Simulation summary

| compound | symmetry | system | functional | remark | result | observed |
|---|---|---|---|---|---|---|
| WMo3S6Se2 | P3m1 | neutral O interstitial, 36-atom cell | PBE+D3(BJ) | doubtful: the cells may differ in a second way, such as a distortion that only some of them made, so their differences needn't come from the stated change | displacement d_max of the most displaced host atom 1.536 Å | - |
| Sn | - | thin (111)-oriented layer, about 8 Å thick | PBE | - | DOS near EF (about ±0.2 eV) 0.740 states/eV per atom | - |
| monoclinic InGa2Al3P6 | Cm, monoclinic | - | r²SCAN | doubtful: it includes the strain energy of another functional's geometry | ΔEf -0.60 eV atom⁻¹ | - |
| rutile TiO2 | - | (100) face, 6.9 Å film | PBE+U | doubtful: it includes the strain energy of another functional's geometry | γ_surf 0.85 J/m^2 | TiO2 (rutile, P42/mnm): mean surface energy 2.2 J/m² (calorimetry) |